Computed values

Task: estimate the PET-OMat-S+D3(BJ) (machine-learned potential) result for cubic ZrRuIrAl (F4̄3m, cubic).
Answer: formation enthalpy -0.90 eV/atom

Task: estimate the PBEsol result for monoclinic CaIrGaAl (C2/m, monoclinic) (remark: without LO-TO splitting).
Answer: highest Γ-point phonon frequency 325 cm^-1

Task: estimate the rev-vdW-DF2 result for a lead dopant on a tin site (site 3 of 4) in tetragonal MgLa₂Sn₉ (P4/mmm, tetragonal) (1 in 18).
Answer: density of states within about 0.4 eV of the Fermi energy 0.525 states/eV per atom

Q: What does HSE06 give for orthorhombic ordered Bi₂S₁.₅Se₁.₅ (Pmc2₁, orthorhombic)?
A: The computed direct band gap is 1.648 eV.

Q: What does r2SCAN give for rhombohedral RbCrSe₂ (R3m, rhombohedral)?
A: The maximum local spin moment is 3.211 μB.

Task: estimate the MS-PBEl result for orthorhombic Fe₃Ir (Pmmn, orthorhombic) (remark: doubtful).
Answer: computed Eg 0.00 eV

Task: estimate the r2SCAN result for ZrIn2Al (I4/mmm).
Answer: volume per atom 20.6 A^3/atom

Task: estimate the PBEsol result for a (100) film of Pt2ZnGa2 (about 14 Å thick (on the ordered crystal's own axes), with Al for the outermost Ga).
Answer: density of states within about 0.2 eV of the Fermi energy 0.309 states/eV per atom

Q: What does optB88-vdW give for a tellurium dopant on an iodine site in rhombohedral LaFBrI (R3m, rhombohedral) (1 in 7) (remark: doubtful: it includes the strain energy of another functional's geometry)?
A: The energy of substitution is 2.90 eV.

Q: What does PBEsol give for Al substituting for Co in ZrTaCo4 (F-43m) (1 in 16)?
A: The density of states within about 0.4 eV of the Fermi energy is 1.286 states/eV per atom, the total spin moment per cell is 0.000 μB and the maximum local spin moment is 0.000 μB.

Q: What does HSE06 give for a rhenium dopant on a gallium site in TlSe-type In₀.₅Ga₀.₅Te (1 in 8)?
A: The computed largest gap near EF is 0.343 eV and the computed energy of the lowest unoccupied state relative to the highest occupied state is 0.000 eV.

Task: estimate the MS-PBEl result for the (112̄0) surface of rhombohedral Ag₂GaAl₄ (R3̄m, rhombohedral) (7.5 Å film) (remark: doubtful).
Answer: density of states within about 0.2 eV of the Fermi energy 0.311 states/eV per atom

Task: estimate the PBEsol result for rhombohedral MoSiC₂ (R3m, rhombohedral).
Answer: elastic stiffness coefficient c13 121.7 GPa, elastic stiffness coefficient c33 431.9 GPa, elastic stiffness coefficient c44 72.43 GPa, Poisson's ratio νH in the Hill approximation 0.311, longitudinal wave velocity of the polycrystalline aggregate 8.114 km/s and transverse wave speed cT in a polycrystalline solid 4.249 km/s

Q: What does PET-OMat-S (machine-learned potential) give for Sr6S5Se (C2/m)?
A: The B0 is 45 GPa.

Task: estimate the PBEsol result for monoclinic Sc₃SeTe₂ (C2/m, monoclinic).
Answer: volume per atom 22.9 A^3/atom

Task: estimate the r2SCAN result for the (112̄0) surface of trigonal La₃BiS₂ (P3̄m1, trigonal) (8.6 Å film).
Answer: γ_surf 0.94 J m-2

Task: estimate the r2SCAN+rVV10 result for Fe substituting for Rh (13-fold site) in MoRh3Al2 (P4/mmm) (1 in 12).
Answer: density of states within about 0.4 eV of the Fermi energy 0.334 states/eV per atom

Task: estimate the PBEsol result for Y8FeSb3Se4 (R-3m).
Answer: volume per atom 25.2 A^3/atom

Q: What does HSE06 give for orthorhombic FeCo₂B₄ (Immm, orthorhombic)?
A: The density of states within about 0.4 eV of the Fermi energy is 0.189 states/eV per atom, the spin polarisation in the vicinity of the Fermi level is -11.86 % and the maximum local spin moment is 2.892 μB.

Task: estimate the PBEsol result for Nb substituting for Ti (3-fold site) in Ti4GaC3 (P63/mmc) (12.5% Nb).
Answer: density of states within about 0.4 eV of the Fermi energy 0.288 states/eV per atom

Task: estimate the PBEsol result for a selenium dopant on an oxygen site (3-fold site) in rhombohedral Na₂MnTeO₆ (R3, rhombohedral) (1 in 24).
Answer: energy of substitution 3.27 eV

Q: What does HSE06 give for a neutral Ag vacancy in Mg4Pt2Ag (R-3m) (28-atom cell)?
A: The density of states within about 0.4 eV of the Fermi energy is 0.286 states/eV per atom.

Task: estimate the PBEsol+DMFT result for tetragonal Ba₂LaRuS₂O₄ (I4/mmm, tetragonal) (remark: not the ground state).
Answer: computed Eg 0.93 eV

Q: What does PBEsol+DMFT give for monoclinic VAlO₃ (P2₁/m, monoclinic) (remark: not the ground state)?
A: The largest long-lived d-shell local moment in the paramagnetic state is 1.951 μB and the largest unscreened (instantaneous) d-shell local moment is 2.136 μB.